First-principles data

According to DFT-PBEsol, BaIO₂P (space group Cmcm, orthorhombic) has a volume of 22 Å³ per atom.
According to DFT-PBE, simple cubic Ge (space group Pm3̄m, cubic) has a density of states at the Fermi level of 0.483 states/eV per atom, a shear modulus (Hill average) of 22.14 GPa, a Young's modulus (Hill average) of 59.68 GPa, an elastic constant C11 of 146.4 GPa, an elastic constant C12 of 24.78 GPa and an elastic constant C44 of 9.46 GPa. Experiment gives Ge (Fd-3m) a shear modulus of 54.8 GPa and a Young's modulus of 138 GPa.
At the RPBE level, AlAs₆Ga₆InP₂ (space group Cm, monoclinic) (+1.5% shear deformation between [100] and [010]) shows a computed band gap of 0.8 eV.
At the PET-MAD-S 1.6 (machine-learned potential) level, C₂GeTa (space group P6₃mc, hexagonal) shows a volume of 13 Å³ per atom.
According to DFT-PBE, corundum-type V2O3 (space group R-3c) (spins ferromagnetic) has a density of states within about 0.4 eV of the Fermi level of 0.537 states/eV per atom, a spin polarisation near the Fermi level of 41.88 % and a largest spin moment on one atom of 1.063 μB. Measurements on V2O3 (R-3c) find an ordered moment of 1.2 μB (for V).
According to PW91, VAg3 (space group Pm-3m) (+1% uniaxial strain along [111], other dimensions held) has a net moment of 0.9 μB per atom.
According to DFT-PBE, Ti4AgCu3 (space group Amm2) (+1% biaxial strain in the (001) plane) has a computed band gap of 0.0 eV.
At the DFT-PBE level, C₅Hf₃Nb₂ (space group I4/mmm, tetragonal) shows a computed band gap of 0.0 eV.